Simulation summary

2H-CoBaO3; r2SCAN+U; calculated least direct gap: 1.45 eV
C11H10O3N2S (space group Cm); r2SCAN+rVV10; elastic constant (C11): 30.8 GPa; elastic constant (C12): 5.2 GPa; elastic constant (C13): 12.2 GPa; elastic constant (C22): 24.8 GPa; elastic constant (C23): 6.8 GPa; elastic constant (C33): 32.2 GPa
RhCs3O3 (space group Cmcm, #63); r2SCAN+rVV10; calculated least direct gap: 1.10 eV
Ca2Cu(AsO4)2·2H2O (space group P21/c); r2SCAN meta-GGA; elastic constant (C44): 36.5 GPa; elastic constant (C55): 41.7 GPa; elastic constant (C66): 33.6 GPa; elastic constant (C15): 14.2 GPa; elastic constant (C25): 10.2 GPa; elastic constant (C35): 10.0 GPa
Rh3Fe (space group Cmmm, #65); r2SCAN meta-GGA; resistivity times mean free path along worst axis: 8.90 ×10⁻¹⁶ Ω m²
MoVSc2O6 (space group R3, #146); HSE06 hybrid DFT; calculated least direct gap: 2.59 eV
Zn4RhMg (space group Pmma, #51); r2SCAN meta-GGA; nearest neighbours (Rh–Zn): 2.51 Å; nearest neighbours (Mg–Rh): 2.69 Å
VCr2ZnO6 (space group P1, #1); r2SCAN+U shifted to the HSE06 gap; refractive index at 589 nm (at 49° from b): 2.35; refractive index at 589 nm (at 43° from b): 2.39; refractive index at 589 nm (at 18° from a): 2.49
AgMg2Ba (space group Cmcm, #63); r2SCAN meta-GGA; states at the Fermi level: 0.58 per eV per atom
ZnCuIrLa (space group R3m, #160); r2SCAN meta-GGA; quadrupole coupling size (Cu): 32.7 MHz; highest NQR line (Cu): 16.3 MHz; field gradient Vzz (Zn): 9.23 ×10²¹ V/m²; field gradient's asymmetry (Zn): 0.00; quadrupole coupling size (Zn): 27.2 MHz; highest NQR line (Zn): 8.17 MHz
Na2LiVO4 (space group Pmn21); r2SCAN meta-GGA; volume: 13.2 Å³/atom
NpSc2YO8 (space group Cmmm, #65); r2SCAN shifted to the HSE06 gap; refractive index at long wavelengths: 2.15; electronic permittivity: 4.61; refractive index at 589 nm: 2.24; birefringence at long wavelengths: 0.118; birefringence at 589 nm: 0.122; onset of direct absorption at 1 per μm: 2.74 eV